the 8-formula-unit BaTiO3 perovskite supercell with 1 Y substituted for Ba and 1 Al for Ti (single SQS, relaxed to zero stress) was studied in DFT-PBEsol (remark: not checked against measurements), where its formation energy relative to 0.875 perovskite BaTiO3 + 0.125 perovskite YAlO3 equals 177.8 meV per formula unit. The complex formed by substitutional Se and substitutional In in Si (charge 0, spin 1/2, about C3v symmetry, nucleus: Si with 4 Si at 2.36 Å, 3.71 Å from the atom with the most spin, mean of 6 alike) was studied in r2SCAN on HSE06 geometries (remark: probably depends on the cell's size), where its net unpaired spin inside the atomic Voronoi polyhedron equals 0.014 electrons. an O vacancy near the interface of HfO2/SiO2 on Si0.75Ge0.25(001) strained to Si (0.7 Å into the amorphous SiO2 from interface 1, the upper (001) face of Si0.75Ge0.25 against SiO2, total charge 0, reaction: Si-Si + HF → Si-F + H-Si) was studied in r2SCAN + harmonic transition-state theory (remark: one path at one site in one model; only H's modes are counted; no tunnelling; not checked against measurements), where its kf,H/kf,D at 125 °C equals 4.7 and its kf,H/kf,D at 400 °C equals 2.6. Within DD-RSH-CAM, interstitial F in BiSbTe3 [P2/m] (ordered alloy) is found to have a distance between F and its nearest neighbor Sb in the +1 charge state of 2.06 Å and a distance between F and its nearest neighbor Bi in the -1 charge state of 2.46 Å. Within r2SCAN+rVV10, the etch step (*Ge)2GeI2 + I(g) → (*Ge)GeI3 + *Ge• (I• breaking the Ge-Ge back bond; once the site has reacted with 1 HI) on (2×1)-reconstructed Ge(100) carrying one H on every dimer atom (1.28 nm² surface cell) (remark: not checked against measurements; without the halogen atom's spin-orbit coupling) is found to have an energy of adsorption before the reaction step (negative if bound) of -0.69 eV and an energy of reaction, separated reactants to product of -0.92 eV. An O atom (bonded to 2 In and 2 Zn at 1.96 to 2.54 Å) in amorphous mixed oxide of indium, gallium and zinc in the atomic proportions 1:1:2 (pristine structure from quench run 7) was studied in r2SCAN with semicore states (remark: such values missed their lab check; a learned potential made the glass), where its NQCC C_Q for ¹⁷O equals 1.97 MHz. Within DFT-r2SCAN, B on Ga's site next to interstitial F in wurtzite GaN [P63mc] (charge 0, C1 but nearly Cs symmetry, atom: the defect's B, with 1 F and 3 N as neighbours) is found to have an on-site force constant along the stiffest axis (all other atoms fixed) of 36.8 eV/Å², a self-force constant along the middle principal axis with the rest of the lattice frozen of 17.1 eV/Å² and a self-force constant along the softest principal axis with the rest of the lattice frozen of 16.2 eV/Å². Within DFT-HSE06, Va_Al-mediated Hf_Al diffusion in theta-Al2O3 (path: the lowest for long-range travel along one line, charge -2) (remark: a rival form or path lies close; not checked against measurements) is found to have a migration volume (positive if pressure raises the barrier) of 0.3 Å^3, a strain derivative of the migration barrier for biaxial strain in the (001) plane (tensile positive) of 56 meV/% and a strain coefficient of the migration energy under uniaxial tension along [100] of 3 meV/%.